Computed values

* L10 FeNi, biaxial ε∥ = -1%, (001) plane: RPBE density of states within about 0.2 eV of the Fermi level 0.583 states/eV per atom, mean Fermi velocity 4.959 10⁵ m/s, spin polarisation near the Fermi level -38.04 %, largest spin moment on one atom 2.649 μB [lab value: unstrained Fe0.5Ni0.5 (alloy, Fm-3m): ordered moment = 2.54 μB (single crystal, for Fe, 300 K, disordered, neutron scattering)]
* TiNbMo2N4 (space group Cm, no. 8), under 4.5 GPa: LDA density of states within about 0.2 eV of the Fermi level 0.441 states/eV per atom
* 1T'-TaTe2 (space group C2/m), +2% uniaxial strain along [100]: r²SCAN density of states within about 0.2 eV of the Fermi level 0.324 states/eV per atom
* InAlPSb (space group P3m1, no. 156): PW91 density of states within about 0.2 eV of the Fermi level 0.079 states/eV per atom
* Cu2NF (space group P-4m2, no. 115): PBE density of states within about 0.2 eV of the Fermi level 0.336 states/eV per atom, mean Fermi velocity 3.389 10⁵ m/s
* Ta2NbCN2 (space group Pm, no. 6), biaxial ε∥ = +3%, (100) plane: r²SCAN density of states within about 0.2 eV of the Fermi level 0.241 states/eV per atom
* hcp Pt (space group P63/mmc), +1.5% biaxial strain in the (0001) plane: LAK density of states within about 0.2 eV of the Fermi level 1.924 states/eV per atom, mean Fermi velocity 3.654 10⁵ m/s, energy relative to the unstrained cell 7.621 meV/atom, mean in-plane stress, positive in tension 4.812 GPa
* AgCu2Sn (space group Fm-3m, no. 225): PBE density of states within about 0.2 eV of the Fermi level 0.225 states/eV per atom, mean Fermi velocity 11.82 10⁵ m/s
* C15 NaAu2, under 7.5 GPa: SCAN (remark: doubtful) density of states within about 0.2 eV of the Fermi level 0.204 states/eV per atom
* B1 YS: PBEsol density of states within about 0.2 eV of the Fermi level 0.432 states/eV per atom, mean Fermi velocity 9.162 10⁵ m/s
* PtPdSi2 (space group Pmc21, no. 26): PBEsol density of states within about 0.2 eV of the Fermi level 0.254 states/eV per atom
* CoRuNi2Ge4 (space group Pm, no. 6): PBE density of states within about 0.2 eV of the Fermi level 0.403 states/eV per atom
* HfTe2 (space group P-3m1, no. 164): MS2 density of states within about 0.2 eV of the Fermi level 0.285 states/eV per atom, mean Fermi velocity 5.182 10⁵ m/s
* TaSi3C4 (space group Cm), +1.5% biaxial strain in the (100) plane, other dimensions held: AM05 density of states within about 0.2 eV of the Fermi level 0.209 states/eV per atom
* hcp Mg (space group P63/mmc, no. 194): PBEsol density of states within about 0.2 eV of the Fermi level 0.427 states/eV per atom
* Co2PtNiSi4 (space group Pm, no. 6): r²SCAN density of states within about 0.2 eV of the Fermi level 0.220 states/eV per atom